Calculated properties

ωB97M-V//r2SCAN+rVV10 predicts that the reaction CdBr2* → Cd vacancy + CdBr2(g) at a top Cd atom (originally bonded to 7 F) on CdF2 (111) surface (1.50 nm² supercell) (remark: not checked against measurements) has an energy to desorb the etch product of 4.44 eV.
transition-state theory on r2SCAN+rVV10 predicts that S_1 on Al(100) (remark: this method missed its lab check on barriers) has a surface-diffusion hop rate per path, lowest-barrier direction, 25 °C of 5.8e+09 s⁻¹, a surface-diffusion hop rate per path, lowest-barrier direction, 100 °C of 2.1e+10 s⁻¹ and a surface-diffusion hop rate per path, lowest-barrier direction, 250 °C of 9.5e+10 s⁻¹.
harmonic transition-state theory on r2SCAN+rVV10//rev-vdW-DF2 predicts that CoH(PF3)4* → CoH(PF3)3* + PF3* on the Co/Si-terminated CoSi(100) surface with 20.5 preadsorbed Co atoms/nm² (supercell area of 1.56 nm²) (remark: the same calculation in rev-vdW-DF2 missed its lab check on clean surfaces' barriers; the energy of spin polarization is rev-vdW-DF2's; the path may rise further; only an estimate, as no saddle converged; the slab's lower magnetic state isn't used; may be too fast, as any rise to the separated fragments isn't counted; further bonds break past the saddle) has a log10 of the probability of reaction per surface impingement from the gas at 300 °C of 0.0.
r2SCAN on r2SCAN+rVV10 geometries predicts that the reaction Ge-Se + CH3OH → Ge-OCH3 + H-Se of one molecule with one Ge-Se bond in amorphous GeSe (at one 2.42 Å bond picked as typical, with the attacked Ge bonded to 3 Se and 1 Ge, and the leaving Se to 2 Ge at an angle of 93° to the bond) (remark: the same calculation in r2SCAN+rVV10 missed its lab check on reaction energies; a learned potential made the glass; other bonds change too) has a ΔEr with respect to the isolated gas molecule and the empty glass host (exothermic if < 0) of 2.13 eV.
DFT (r2SCAN) predicts that F on the O site adjacent to Ti on the Hf site (F_O–Ti_Hf) in monoclinic HfO2 (charge +1, on the O site with 3 Hf at 2.04 to 2.14 Å, atom: F with 1 Ti at 2.14 Å, 2 Hf at 2.18 to 2.27 Å and 6 O at 2.48 to 2.76 Å, part of the defect) has a net Bader charge on F in the ground state of -0.78 e.
hybrid DFT (HSE06) predicts that an O vacancy near the interface of Hf0.5Zr0.5O2/SiO2 on Si(001) (2.7 Å into the amorphous Hf0.5Zr0.5O2 from interface 2, the first interface of SiO2 with Hf0.5Zr0.5O2, at a site bonded to 1 Hf + 2 Zr) (remark: one site in one model) has an integrated spin density in charge state +2 of 0.00 Bohr magnetons and a shortest Zr-Hf distance across the vacancy in charge state +2 of 3.19 Å.
rev-vdW-DF2 with spin-orbit coupling predicts that a HfSSe (Se-Hf-S from the bottom) on HfSe2 bilayer in AbC BcA stacking (anion positions in capital letters, lowest plane first, strained to remove the lattice mismatch) (remark: not checked against measurements; rough, as the gap is nearly or fully closed) has a VBM at Γ relative to the vacuum level above of -5.359 eV, a fraction of the VBM state localized on layer 1 from the bottom of 99 %, a fraction of the VBM state localized on layer 2 from the bottom of 1 %, a CBM energy at the M point referenced to the top-surface vacuum level of -5.239 eV, a layer 1 character of the conduction-band minimum (bottom layer = 1) of 49 % and a layer 2 character of the conduction-band minimum (bottom layer = 1) of 51 %.
DFT (r2SCAN) gives Cd on the C site (Cd_C) in Si2CN4 in Aea2, No. 41 a minimum Cd–N interatomic distance in charge state +3 of 2.31 Å, a displacement of Cd from the lattice site in charge state +3 of 2.46 Å, a minimum Cd–N interatomic distance in charge state +2 of 2.37 Å, a displacement of Cd from the lattice site in charge state +2 of 1.95 Å, a minimum Cd–Si interatomic distance in charge state 0 of 2.67 Å and a displacement of Cd from the lattice site in charge state 0 of 0.43 Å.
hybrid DFT (HSE06) predicts that interstitial C near the interface of Si4O5N2 on Si(001) (0.7 Å into the Si from interface 2, bonded to 1 H + 3 Si at charge +2, bonded to 3 Si at charge -2) (remark: one site in one model; the defect moves or rebonds away from this site; this method missed its lab check) has a (+1/0) charge transition level above the VBM of amorphous Si4O5N2 of 2.51 eV and a trap depth below the conduction band of amorphous Si4O5N2, +1/0 transition of 3.49 eV.
r2SCAN+rVV10 predicts that the band of the bend of OH bonded to Si (mixed with the Si-O stretch of OH bonded to Si; motion of the slab's own bonds; 4 modes per cell) on Si(100)-(2×1), with one OH and one H on each dimer, and every OH on the same side of the row (1.2 nm² cell) has a position of the band's lowest-lying mode in the harmonic approximation of 890 cm-1 and a highest harmonic frequency in the band of 915 cm-1.
ωB97X-D3(BJ) predicts that the gas-phase protolysis PtF6 + CH3OH → Pt(CH3O)F5 + HF has a r(H–F) for the bond formed in the second product of 0.93 Å and a Mayer bond order (MBO) of the newly formed H–F bond in the second product of 0.97.
hybrid DFT (HSE06) predicts that N on the O site adjacent to H in an interstitial position (N_O–H_i) in θ-Al2O3 (charge -1, spin 1/2, on the O site with 3 Al at a mean 1.83 Å, about Cs symmetry, nucleus: Al with 4 O at 1.78 to 1.84 Å, 2.18 Å from the atom with the most spin, mean of 2 alike) (remark: this charge is never the stable one; the isotropic part lacks core polarization) has an aluminum-27 A-tensor principal value closest to zero of 228 MHz, an intermediate-magnitude principal value of the ²⁷Al hyperfine tensor of 228 MHz and an aluminum-27 A-tensor principal value with the largest magnitude of 285 MHz.
ωB97M-V/SMD//B3LYP-D4 gives the SiH(OH)-Si bond along an edge of a ten-atom silicon cage with H caps, as on Si(100), under aqueous H2O2/HCl oxidation (multi-step oxidation pathway, 3 extra explicit waters, 1 mol L⁻¹ pre-associated etchant) (remark: this method missed its lab check) a largest free energy barrier at 25 °C measured from the reactants or any preceding minimum of 101.5 kJ mol⁻¹ and a log₁₀(k_TST/s⁻¹) per bond (25 °C, [preassociated etchant] = 1 M) of -5.0.
HSE06 on r2SCAN geometries gives a Ga atom (bonded to 4 O; 3.86 Å from the defect) at an O vacancy with one H 3.4 Å away (charge -1; as H on metal; the missing O was bonded to 2 In, 1 Ga and 1 Zn; the metals nearest to the vacant site are In at 1.5 Å, In at 1.8 Å, In at 2.6 Å, In at 2.8 Å and Ga at 3.4 Å) in amorphous InGaZnO_x (In/Ga/Zn molar ratio 2/3/1) (remark: such values missed their lab check; a learned potential made the glass; metals trap two of the electrons, and in HSE06 such forms are almost never as stable as charge +1) a quadrupole interaction constant C_Q of the ⁷¹Ga nucleus of -20.7 MHz.
DFT (r2SCAN) predicts that an In atom (bonded to 5 O; 2.98 Å from the defect) at interstitial H (charge -1; as a hydroxyl; nearest metals In at 2.4 Å, In at 2.7 Å, In at 2.7 Å, In at 3.0 Å and Ga at 3.2 Å) in amorphous In-Ga-Zn oxide (In:Ga:Zn = 3:1:1) (remark: such values missed their lab check, which had only other elements; a learned potential made the glass; the structure isn't a minimum in HSE06; it may ionize in a larger cell; metals trap two of the electrons, and in HSE06 such forms are almost never as stable as charge +1) has a C_Q(¹¹⁵In) of 212 MHz and an EFG tensor asymmetry of 0.23.
hybrid DFT (HSE06) gives V_O in amorphous Ga-Sn-Zn-O (Ga:Sn:Zn = 1:2:4 at. ratio) (site-averaged) (remark: a learned potential made the glass; not checked against measurements; the RPA puts such levels lower in energy; some of its traps are shallow in r2SCAN, and may ionise in a larger cell) a transition level (+2/0) below Ec of -0.02 eV, a (+2/0) charge transition level below the conduction band minimum, after any downhill hop in each charge state of -0.03 eV and a +2/0 transition level below the conduction band, with both charges kept at one site of 0.19 eV.